Computed values

Si6Ge5Sn (P3m1) by PET-OMat-S (machine-learned potential) -> heat of formation 0.1 eV atom⁻¹
Sb6Se2Te7 (C2/m), isolated sheet, 1 layer thick by LDA (remark: doubtful: it includes the strain energy of another functional's geometry) -> heat of formation -0.1 eV atom⁻¹
Hf2NbTa2C5 (Imm2) by SCAN (remark: doubtful: it includes the strain energy of another functional's geometry) -> heat of formation -0.8 eV atom⁻¹
Zr3Ta3Al2C4 (P-3m1) by r²SCAN -> heat of formation -0.8 eV atom⁻¹
In2GaAlAs2N2 (Pm) by PBEsol (remark: doubtful: it includes the strain energy of another functional's geometry) -> heat of formation -0.2 eV atom⁻¹
Ga4PAs2Sb (Pm) by MACE-MPA-0 (machine-learned potential) -> heat of formation -0.3 eV atom⁻¹
TlSrI3 (Cmcm) by r²SCAN -> heat of formation -1.6 eV atom⁻¹
Hf3Fe3Pb2Ge (P-6) by SevenNet-0 (machine-learned potential) -> heat of formation -0.1 eV atom⁻¹